DFT results

α-cristobalite SiO2(101) with a single-silanol density of 4.9 nm⁻², band of the antisymmetric Si-C stretch of CH3 bonded to Si (mixed with the rock of CH3 bonded to Si; skeletal bend at Si bonded to two C, N and O; one mode per cell) at the reacting site after the step O-H* + SiMe3(NC4H8) → O-SiMe2(NC4H8)* + CH4, 1.6 nm² cell; r²SCAN+rVV10 (remark: the product may have lower forms); mean length of the stretching bonds 1.852 Å; Cartesian force constant between the bond's two atoms (along the bond) 15.7 eV/Å²; share of the named motion in the band 55 %
adsorbate-free β-Si3N4(0001) surface, band of the symmetric C-H stretch of CH3 bonded to Si (one mode per cell) at the reacting site after the step SiMe3(NMe2) → SiMe3* + NMe2*, 1.5 nm² cell; r²SCAN+rVV10 (remark: the product may have lower forms); mean length of the stretching bonds 1.095 Å; Cartesian force constant between the bond's two atoms (along the bond) 29.9 eV/Å²